- LiBiHf2O6 (space group R3, #146): PBEsol calculated widest gap near the Fermi level 3.061 eV, calculated gap between filled and empty levels 3.061 eV
- InAlSb2 (space group P-4m2), neutral In-on-Al antisite, 32-atom cell, from the pure elements: PBE+D3(BJ) (remark: doubtful: it includes the strain energy of another functional's geometry) defect formation energy 0.20 eV
- cadmium germanium nitride (CdGeN2) (space group R3m, #160), (11-20) surface, d_slab = 10.0 Å: SevenNet-l3i5 (machine-learned potential) surface energy 0.46 J/m2
- (100) ordered Ge0.5Si0.5O2 surface (space group Pmn21, #31), d_slab = 8.3 Å: PBEsol electron affinity 5.71 eV
- (100) WMo2 surface (space group Fmmm, #69), d_slab = 6.3 Å: WC (remark: doubtful: it includes the strain energy of another functional's geometry) surface energy 3.88 J/m2
- BiSbSe2I2 (space group P21/m, #11): PBE+D3(BJ) volume 31.4 Å³/atom
- zinc-blende GaP (space group F-43m): PET-OMat-S (machine-learned potential) highest zone-centre vibration of the computed cell 349.1 cm⁻¹
- W, (110) film, about 9 Å thick, with In for the outermost W: LDA+SOC density of states within about 0.2 eV of the Fermi level 0.775 states/eV per atom
- Ga5P4As (space group Cm), Mg substituting for Ga (site 2 of 5), 1 in 15: LDA lattice constant a 6.681 Å, lattice constant b 3.857 Å, lattice constant c 15.94 Å, mean distance from the doped site to its 4 nearest neighbours 2.459 Å, change in volume per atom 1.176 %
- B11 TiAu, Zr(Ti), 1/16 substitution: r2SCAN (remark: doubtful: it includes the strain energy of another functional's geometry) substitution energy -0.05 eV
- aluminum nitride (AlN), (10-10) surface, d_slab = 13.5 Å: PBE+D3 electron affinity 2.79 eV; vs lab value: AlN (wurtzite, P63mc): electron affinity 1.9 eV (298 K)
- tantalum carbide (TaC) (space group P63/mmc, #194), neutral Vac(Ta), supercell of 32 atoms: PBE density of states within about 0.4 eV of the Fermi level 0.347 states/eV per atom
- pilsenite (Bi4Te3) (space group R-3m, #166), (11-20) surface, d_slab = 4.4 Å: PBE+D3 (remark: doubtful: it includes the strain energy of another functional's geometry) surface energy 0.47 J/m2
- (10-10) wurtzite zinc selenide surface, d_slab = 6.9 Å: HSE06@PBE calculated smallest direct gap 2.900 eV; vs lab value: bulk ZnSe (wurtzite, P63mc): band gap 2.8 eV
- (11-20) gamma-molybdenum monocarbide surface (space group P-6m2, #187), d_slab = 10.2 Å: LDA work function 4.57 eV; vs lab value: MoC (phase not stated): work function 3.8 eV
- rutile SnO2 (space group P42/mnm), (110) surface, 10.1 Å film: SCAN electron affinity 6.53 eV; vs lab value: SnO2 (P42/mnm): electron affinity 4.8 eV
- (11-20) B2NP surface (space group R3m, #160), d_slab = 10.2 Å: PBE work function 4.74 eV
- Ta3VO10 (space group Pm, #6), N(O) (site 2 of 10), N doping level: 5%: r2SCAN (remark: doubtful) largest spin moment on one atom 0.610 μB
- InGa2P3 (space group P63mc, #186), neutral In(Ga) (site 2 of 2), supercell of 36 atoms: r2SCAN mean outward shift of the defect site's first shell of neighbours 0.141 Å, largest shift of a host atom 0.146 Å
- ilmenite-type LiNbO3 (space group R-3): optB88-vdW calculated band gap 3.91 eV; vs lab value: LiNbO3 (R3c): band gap 4.0 eV (approximate)
- ordered MgSn0.5Si0.5N2 (space group I-4, #82), Al(Sn), 1/4 substitution: PBEsol+D3 (remark: doubtful: it includes the strain energy of another functional's geometry) substitution energy -1.21 eV
- Mg12Zn12S11ClSe12 (space group P3m1, #156): PBE calculated widest gap near the Fermi level 1.522 eV, calculated gap between filled and empty levels 0.000 eV
- (100) Nb2Mo3 surface (space group C2/m, #12), d_slab = 6.5 Å: PBEsol work function 4.13 eV
- CuPt-ordered Ga2PAs (space group R3m), Te substituting for As, 1 in 7: PBEsol (remark: doubtful) substitution energy 1.13 eV
- SnPtTeSSe2, neutral Vac(Te) in a sheet, supercell of 36 atoms: PBEsol height between the outermost atoms 3.123 Å, mean outward shift of the defect site's first shell of neighbours 0.102 Å, largest shift of a host atom 0.267 Å
- Ta2RuCo (space group P4/mmm, #123): PBEsol (remark: not the ground state; without LO-TO splitting) top optical phonon 167 cm-1
- zinc orthotellurate (Zn3TeO6) (space group R3, #146), neutral Vac(Te), supercell of 40 atoms: r2SCAN mean outward shift of the defect site's first shell of neighbours 0.257 Å, largest shift of a host atom 0.423 Å
- CdPO3, atomically thin sheet: rSCAN calculated band gap 2.24 eV
- corundum-type chromia, Cl(O), 1/24 substitution: PBEsol (remark: doubtful) net spin moment of the cell 0.007 μB, largest spin moment on one atom 2.167 μB
- ordered Cd0.5Zn0.5 (space group P-6m2, #187): PBE lattice constant a 3.002 Å, lattice constant c 4.870 Å, density 7.767 g/cm³, mean distance to the nearest neighbour 2.989 Å, shortest distance between two atoms 2.989 Å
- β-silicon nitride, C(N) (site 1 of 2), 1/16 substitution: PBE largest spin moment on one atom 0.230 μB
- In2GaAl3N6 (space group Cm), Zn substituting for In (site 1 of 2), 1 in 6: SevenNet-0 (machine-learned potential) substitution energy 0.25 eV